Calculated properties

crystal & space group & case & functional & remark & result \\
\hline
MgTa$_{2}$O$_{6}$ & Amm2 & - & DFT (PBEsol) & - & density 5.198 g/cm³; mean distance to the nearest neighbour 1.874 Å; lattice constant a 5.492 Å; lattice constant b 5.513 Å; lattice constant c 10.18 Å \\
In$_{2}$GaAlO$_{6}$ & P$\bar{6}$m2 & Zn substitutional on Al (Zn$_{\mathrm{Al}}$), 1 in 4 & WC & doubtful: it includes the strain energy of another functional's geometry & substitution energy 5.33 eV \\
SrPbTi2O6 & Pmm2 & neutral Ti vacancy, 30-atom cell & DFT (PBE) & - & mean outward shift of the defect site's first shell of neighbours 0.275 Å; largest shift of a host atom 1.014 Å \\
Ru$_{2}$RhPt & Pmm2 & - & PET-MAD-S 1.6 (machine-learned potential) & - & bulk modulus 285 GPa \\
Li$_{4}$MgHg$_{2}$Ge & R3m & (11$\bar{2}$0) slab, 4.6 Å film & DFT (PBEsol) & - & calculated band gap 0.00 eV \\
Ge11Si & P1 & neutral Si-on-Ge antisite (site 11 of 11), 24-atom cell & hybrid DFT (HSE06) & - & calculated widest gap near the Fermi level 0.672 eV; calculated gap between filled and empty levels 0.672 eV \\
PbGe7 & P3m1 & - & DFT (PBEsol) & - & lattice constant a 4.106 Å; lattice constant c 13.64 Å \\
Ta$_{3}$Al$_{5}$ & Pmmm & neutral missing Al atom (v$_{\mathrm{Al}}$) (site 2 of 4), 32-atom cell & DFT (PBE) & - & mean outward shift of the defect site's first shell of neighbours -0.045 Å; largest shift of a host atom 0.120 Å \\
BN & Fmm2 & two-dimensional (2D) nanosheet, 3 layers & rSCAN & - & ionization potential 6.01 eV \\
K$_{2}$AlInTe$_{4}$ & I$\bar{4}$2m & - & DFT (PBE) & - & longitudinal speed of sound in a polycrystal 2.651 km/s; transverse speed of sound in a polycrystal 1.524 km/s; elastic Debye temperature 153.9 K \\
In$_{5}$GaTe$_{2}$Se$_{4}$ & Cm & two-dimensional (2D) nanosheet, 1 layer & r²SCAN+rVV10 & doubtful & ionization potential 5.84 eV \\
Ti$_{4}$Cr$_{2}$CN & P$\bar{3}$m1 & neutral missing C atom (v$_{\mathrm{C}}$), 32-atom cell, from the pure elements & DFT (PBE) & - & formation energy 1.79 eV \\
HfZrGeTiO$_{8}$ & P2 & - & MACE-MPA-0 (machine-learned potential) & - & formation energy -3.01 eV/atom \\
RuCuAl & F$\bar{4}$3m & - & PET-OMAD-S (machine-learned potential) & - & volume 14.7 Å³/atom \\
Co2Cu & I4/mmm & - & DFT (r2SCAN) & - & magnetic moment 1.20 μB/atom \\
SnCuO$_{2}$ & P4mm & two-dimensional (2D) nanosheet, 3 layers & PBE+D3(BJ) & - & cleavage energy 0.39 J/m2 \\